{"formula": "bare Ru(0001)", "case": "band of the antisymmetric N-C stretch of CH3 bonded to N (mixed with the rock of CH3 bonded to N; the higher in wavenumber of 2 such; 4 modes per cell) at the reacting site after the step Hf(NMe2)4 → Hf(NMe2)3* + NMe2*, 1.0 nm² cell", "xc": "PBEsol", "remark": "not checked against measurements; the product may have lower forms", "absolute IR intensity A per cell (E-field perpendicular to the surface) [km/mol]": 6.4}
{"formula": "α-cristobalite SiO2(101) surface with 4.9 single silanol groups per nm²", "case": "band of the torsion of OH bonded to Hf (one mode per cell) at the reacting site before the step Hf-O-H* + InMe3 → Hf-O-InMe2* + CH4 (earlier: HfCl4 binds at O-H and loses Cl as HCl, then H2O replaces the grafted group's Cl with OH, releasing HCl (three times)), 1.6 nm² cell", "xc": "PBEsol", "remark": "not checked against measurements; less sure, as it couples to atoms that were held; rough, from few k-points", "infrared band strength per cell, summed over the two in-plane axes [km/mol]": 9.2}
{"formula": "a-InGaZnO4 terminated by OH at an areal density of 6.9 nm⁻²", "case": "band of the O-H stretch of hydrogen-bonded OH bonded to Ga and In (the higher in wavenumber of 2 such; one mode per cell) at the reacting site after the step O-H* + MoO2Cl2 → O-MoO2Cl* + HCl, 1.2 nm² cell", "xc": "PBEsol", "remark": "not checked against measurements; one small patch, and a learned potential made the glass; the product may have lower forms", "absolute IR intensity A per cell (E-field perpendicular to the surface) [km/mol]": 98}
{"formula": "H-terminated Si(100)-(2×1) (one H per dimer atom)", "case": "band of the bend of SiH bonded to three Si (6 modes per cell) at the reacting site after the step Si-H* + Hf(OMe)4 → Si-Hf(OMe)3* + MeOH, 1.2 nm² cell", "xc": "PBEsol", "remark": "not checked against measurements; the product may have lower forms; rough, from few k-points", "infrared band strength per cell, summed over the two in-plane axes [km/mol]": 1700}
{"formula": "β-Si3N4(0001) with 6.0 NH2 and 6.0 NH per nm²", "case": "band of the symmetric C-H stretch of CH2 bonded to two C (one mode per cell) at the reacting site after the step N-H* + Si(nPr)(OMe)3 → N-Si(nPr)(OMe)2* + MeOH, 1.5 nm² cell", "xc": "PBEsol", "remark": "not checked against measurements; the product may have lower forms", "absolute IR intensity A per cell (E-field perpendicular to the surface) [km/mol]": 3.0}
{"formula": "hydroxyl-terminated α-Al2O3(0001) (15.3 μ-OH/nm²)", "case": "band of the umbrella of CH3 bonded to Si (2 modes per cell) at the reacting site after the step O-H* + O-SiMe2(NMe2)* → (O)2SiMe2* + HNMe2 (earlier: SiMe2(NMe2)2 binds at O-H and loses NMe2 as HNMe2), 1.4 nm² cell", "xc": "r²SCAN+rVV10", "remark": "not checked against measurements; the product may have lower forms", "absolute IR intensity A per cell (E-field perpendicular to the surface) [km/mol]": 34}
{"formula": "bare Mo(110) surface", "case": "band of the antisymmetric C-H stretch of CH3 bonded to N (2 modes per cell) at the reacting site before the step NMe2* + H* → HNMe2 (earlier: HNMe2 dissociates at a bond to H), 1.1 nm² cell", "xc": "r²SCAN+rVV10", "remark": "not checked against measurements", "absolute IR intensity A per cell (E-field perpendicular to the surface) [km/mol]": 1.1}
{"formula": "OH-covered monoclinic HfO2(-111) (2.3 terminal OH nm⁻², 2.3 bridging OH nm⁻²)", "case": "band of the O-Si stretch of SiH bonded to Hf and two O (one mode per cell) at the reacting site after the step O-H* + SiH3(NSi2H6) → O-SiH3* + disilazane, 1.3 nm² cell", "xc": "PBEsol", "remark": "not checked against measurements; the product may have lower forms", "absolute IR intensity A per cell (E-field perpendicular to the surface) [km/mol]": 43}